DFT results

- rhombohedral GaInS₂ [R3m, No. 160], isolated sheet, 4 layers: HSE06@PBE (remark: doubtful) CBM depth below vacuum 4.07 eV
- monoclinic GeSiO₄ [P2₁, No. 4], (001) facet, 14.1 Å film: PBEsol CBM depth below vacuum 5.23 eV